{"formula": "V₂PdPt₉", "sg": "P4/mmm", "xc": "r2SCAN", "mean Bader basin volume (V) [Å³]": 9.0, "mean Bader basin volume (Pd) [Å³]": 13.9, "mean Bader basin volume (Pt) [Å³]": 16.3}
{"formula": "SrAuScTe₃", "sg": "P2₁/m", "xc": "r2SCAN+rVV10", "gap slope with pressure [meV/GPa]": -39.4, "calculated gap slope with log volume [eV]": 1.63, "calculated least direct gap slope with log volume [eV]": 1.48, "hydrostatic bulk modulus [GPa]": 41.4}
{"formula": "Ca₂PuBr₆", "sg": "R-3", "xc": "r2SCAN+rVV10", "nearest neighbours (Ca–Br) [Å]": 2.85, "nearest neighbours (Pu–Br) [Å]": 3.01}
{"formula": "Na₃Sr(CO₃)(PO₄)", "sg": "P2₁", "xc": "r2SCAN", "mean electron mass [electron masses]": 0.58}
{"formula": "PbTcO4Cl", "sg": "Pmn21", "xc": "r2SCAN+SOC", "r2SCAN gap with the coupling [eV]": 2.89}
{"formula": "BaPd₂SnSb", "sg": "P2₁/m", "xc": "r2SCAN", "wavelength (dip in reflectance) [nm]": 460, "reflectance (dip in reflectance) [%]": 24}
{"formula": "KYb(C2O4)2·4H2O", "sg": "C2/c", "xc": "r2SCAN+rVV10", "mean Bader basin volume (K) [Å³]": 19.6, "mean Bader basin volume (Yb) [Å³]": 11.8, "mean Bader basin volume (H) [Å³]": 2.0, "mean Bader basin volume (C) [Å³]": 5.3, "mean Bader basin volume (O) [Å³]": 17.1}
{"formula": "Li₄CeNp₃S₈", "sg": "R-3m", "xc": "r2SCAN", "calculated band gap [eV]": 0.37}
{"formula": "AgTaWO₆", "sg": "R3", "xc": "HSE06", "calculated least direct gap [eV]": 3.20, "calculated band gap with spin-orbit coupling [eV]": 3.00, "calculated least direct gap with spin-orbit coupling [eV]": 3.15}
{"formula": "Sr4MnF10", "sg": "I4/m", "xc": "r2SCAN+U", "magnetisation [T]": 0.26}
{"formula": "K₃NdP₂S₈", "sg": "P2₁/c", "xc": "r2SCAN+rVV10", "mean Bader basin volume (K) [Å³]": 21.8, "mean Bader basin volume (Nd) [Å³]": 18.7, "mean Bader basin volume (P) [Å³]": 9.8, "mean Bader basin volume (S) [Å³]": 31.8}
{"formula": "Ta₃CSe₃", "sg": "R-3", "xc": "r2SCAN+rVV10", "electrons per atom (filled shells, Ta 5d)": 3.9, "electrons per atom (filled shells, C 2p)": 3.3, "band centre from the Fermi level (filled shells, C 2p) [eV]": -5.32, "electrons per atom (filled shells, Se 4p)": 4.3, "band centre from the Fermi level (filled shells, Se 4p) [eV]": -3.90}